Calculated properties

## TiPd3Sn in Cmcm
HSE06 results
calculated band gap: 0.00 eV

## CrFe14Ir in Cmmm, no. 65
r²SCAN results
states at the Fermi level: 0.49 per eV per atom

## TlVCl2F in P4/mmm, no. 123
r²SCAN+U results
electron density of states mass: 0.32 m_e
effective density of conduction states at 300 K: 4.5e+18 per cm³
distance to the next conduction band of its spin: 0.82 eV
hole mass: 9.6 m_e
hole density of states mass: 19 m_e
effective density of valence states at 300 K: 2.1e+21 per cm³

## LaIrGe in I41md
r²SCAN results
bulk modulus: 115 GPa

## Zn2Ti3O8 in C2/m, no. 12
r²SCAN results
elastic constant (C11): 177 GPa
elastic constant (C12): 85.1 GPa
elastic constant (C13): 139 GPa
elastic constant (C22): 340 GPa
elastic constant (C23): 138 GPa
elastic constant (C33): 243 GPa

## Ba3Au2Sn7 in Cmmm, no. 65
r²SCAN results
electrons per atom (filled shells, Sn 5p): 2.9
band centre from the Fermi level (filled shells, Sn 5p): -2.40 eV

## LaNi2Rh3 in P6/mmm, no. 191
r²SCAN results
states at the Fermi level: 0.94 per eV per atom

## NbO(PO4) (niobium oxide phosphate) in Pna2_1, no. 33
r²SCAN results
electrons per atom (filled shells, Nb 4d): 2.5
band centre from the valence band top (filled shells, Nb 4d): -4.09 eV
electrons per atom (filled shells, P 3p): 1.0
band centre from the valence band top (filled shells, P 3p): -5.26 eV
electrons per atom (filled shells, O 2p): 4.9
band centre from the valence band top (filled shells, O 2p): -2.80 eV